Formula & Symmetry & Functional & Remark & Enthalpy of formation [eV/atom] \\
\hline
C18H12N2S2 & C2 & HSE06+D3(BJ) & doubtful: it includes the strain energy of another functional's geometry & 0.0 \\
CaLa2HfO6 & R-3 & r²SCAN & - & -3.7 \\